DFT results

Rh (Fm-3m), step along [010] on the (100) surface, unreconstructed, one layer high
functional: RPBE on rescaled PBEsol geometries
remark: not checked against measurements; not resolved from the numerical error
inverse-square step repulsion constant A (A/w² contribution to the step energy per length at separation w): 58 meV Å

Ni (Fm-3m), step along [011] on the (100) surface, unreconstructed, one layer high
functional: RPBE on rescaled PBEsol geometries
remark: not checked against measurements; not resolved from the numerical error
inverse-square step repulsion constant A (A/w² contribution to the step energy per length at separation w): 28 meV Å